crystal & space group & system & method & remark & result \\
\hline
orthorhombic HfSi$_2$ & Cmcm, orthorhombic & unsupported nanowire of diameter 0.92 nm with its axis along [100], made, periodic Hf$_5$Si$_{10}$ cell of 15 atoms, current parallel to the wire, at 300 K & PBEsol on rescaled r²SCAN geometries & not checked against measurements; partly reconstructed from the ideal cut; its moments gain little, and may vanish with more k-points & ballistic conductance 3.14 G₀; area-specific ballistic conductance G$_{bal}$/A 0.371 ×10¹⁵ S/m²; Sharvin conductance per unit area relative to the bulk value 0.989; (σ/τ)/(σ/τ)_bulk at equal constant τ 0.503; majority-spin ballistic conductance fraction G$_{maj}$/(G$_{maj}$ + G$_{min}$) 53 % \\
orthorhombic PdSi & Pnma, orthorhombic & unsupported nanowire of diameter 0.47 nm with its axis along [010], made, periodic Pd$_2$Si$_2$ cell of 4 atoms, current parallel to the wire, at 300 K & PBEsol + non-self-consistent spin-orbit coupling on rescaled r²SCAN geometries & not checked against measurements & ballistic conductance at -0.2 eV relative to the Fermi level 1.98 G₀; ballistic conductance at -0.1 eV relative to the Fermi level 1.49 G₀; ballistic conductance at +0.1 eV relative to the Fermi level 1.49 G₀; ballistic conductance at +0.2 eV relative to the Fermi level 2.92 G₀ \\
cubic Al$_2$Au & Fm$\bar{3}$m, cubic & unsupported nanowire of diameter 0.83 nm with its axis along [100], made, periodic Al$_{12}$Au$_6$ cell of 18 atoms, current parallel to the wire, at 300 K & r²SCAN & not checked against measurements & ballistic conductance at -0.2 eV relative to the Fermi level 3.90 G₀; ballistic conductance at -0.1 eV relative to the Fermi level 3.87 G₀; ballistic conductance at +0.1 eV relative to the Fermi level 4.77 G₀; ballistic conductance at +0.2 eV relative to the Fermi level 6.09 G₀ \\
tetragonal TaP & I4$_1$md, tetragonal & unsupported nanowire of diameter 1.2 nm with its axis along [100], made, periodic Ta$_{12}$P$_{12}$ cell of 24 atoms, current parallel to the wire, at 300 K & RPBE on rescaled r²SCAN geometries & not checked against measurements; functionals differ widely on its moments; another spin state competes & ballistic conductance at -0.2 eV relative to the Fermi level 3.88 G₀; ballistic conductance at -0.1 eV relative to the Fermi level 4.78 G₀ \\
trigonal Ta$_2$N & P$\bar{3}$m1, trigonal & unsupported nanowire of diameter 0.46 nm with its axis along [0001], made, periodic Ta$_4$N$_2$ cell of 6 atoms, current parallel to the wire, at 300 K & RPBE on rescaled r²SCAN geometries & not checked against measurements & ballistic conductance at -0.2 eV relative to the Fermi level 1.02 G₀; ballistic conductance at -0.1 eV relative to the Fermi level 1.52 G₀; ballistic conductance at +0.1 eV relative to the Fermi level 1.40 G₀; ballistic conductance at +0.2 eV relative to the Fermi level 1.70 G₀ \\
cubic Mo$_3$Si & Pm$\bar{3}$n, cubic & unsupported nanowire of diameter 0.96 nm with its axis along [100], made, periodic Mo$_{18}$Si$_6$ cell of 24 atoms, current parallel to the wire, at 300 K & RPBE on rescaled r²SCAN geometries & not checked against measurements & ballistic conductance at -0.2 eV relative to the Fermi level 6.96 G₀; ballistic conductance at -0.1 eV relative to the Fermi level 7.20 G₀; ballistic conductance at +0.1 eV relative to the Fermi level 6.74 G₀; ballistic conductance at +0.2 eV relative to the Fermi level 7.75 G₀ \\
hexagonal Re & P6$_3$/mmc, hexagonal & unsupported nanowire of diameter 1.05 nm with its axis along [10$\bar{1}$0], made, 28-atom repeat unit, axial transport at 300 K & PBEsol + non-self-consistent spin-orbit coupling on rescaled r²SCAN geometries & not checked against measurements; functionals differ widely on its moments & ballistic conductance 5.86 G₀; area-specific ballistic conductance G$_{bal}$/A 0.531 ×10¹⁵ S/m²; Sharvin conductance per unit area relative to the bulk value 0.545; (σ/τ)/(σ/τ)_bulk at equal constant τ 0.194 \\
orthorhombic ZrSi$_2$ & Cmcm, orthorhombic & unsupported nanowire of diameter 1.32 nm with its axis along [001], made, periodic Zr$_{10}$Si$_{20}$ cell of 30 atoms, current parallel to the wire, at 300 K & RPBE on rescaled r²SCAN geometries & not checked against measurements & ballistic conductance 4.44 G₀; area-specific ballistic conductance G$_{bal}$/A 0.248 ×10¹⁵ S/m²; Sharvin conductance per unit area relative to the bulk value 0.651; (σ/τ)/(σ/τ)_bulk at equal constant τ 0.400 \\